Simulation summary

crystal	space group	functional	formation energy [eV atom⁻¹]	experiment
Pu3Mg4Ni4	Immm	r2SCAN	-0.1	-
rhombohedral Li2O5Os	R32, rhombohedral	r2SCAN+rVV10	-1.4	-
orthorhombic LaPd	Cmcm, orthorhombic	PBE	-0.8	formation enthalpy -150 kJ/mol, or -0.79 eV/atom (298 K, high temperature calorimetry)
orthorhombic Cd4Pt4Si	Cmmm, orthorhombic	r2SCAN	-0.4	-
rhombohedral CMnN2	R-3m, rhombohedral	r2SCAN	-0.3	-
tetragonal HSbZr	P4/nmm, tetragonal	r2SCAN+rVV10	-0.7	-
orthorhombic Br2ClLiSr	Pnma, orthorhombic	r2SCAN+rVV10	-2.3	-
LuMgCu4	F-43m	r2SCAN	-0.2	-
rhombohedral BaBe2O3	R-3m, rhombohedral	r2SCAN+rVV10	-2.9	-
tetragonal BW2	I4/mcm, tetragonal	PBE	-0.3	formation enthalpy -66.9 kJ/mol (tetragonal, 298 K)
RbBeAs	P63/mmc	r2SCAN+rVV10	-0.5	-
Y4Ni2CdSn	I4/mcm	r2SCAN	-0.5	-
rhombohedral CsLaS2	R-3m, rhombohedral	r2SCAN+rVV10	-2.2	-
ReMn3Sb2	P-4m2	r2SCAN	0.0	-
orthorhombic AsScTe	Cmcm, orthorhombic	PBE	-0.9	-
trigonal CaLi2O2	P-3m1, trigonal	r2SCAN	-2.5	-
tetragonal PbSnTe2	P4/nmm, tetragonal	r2SCAN+rVV10	-0.4	-
orthorhombic GaPtSc	Pnma, orthorhombic	r2SCAN	-1.2	-
ThAl2Si2	I4/mmm	r2SCAN	-0.3	-
Zn2HfS4	P-3m1	r2SCAN+rVV10	-1.2	-
KLiBi2O6	R3	HSE06+D3	-1.1	-
γ-BrCu	-	r2SCAN	-0.3	formation enthalpy -105 kJ/mol (cubic)
cubic IrTh	Pm-3m, cubic	PBE	-0.7	-
Lu2HfO5	Imm2	r2SCAN	-3.8	-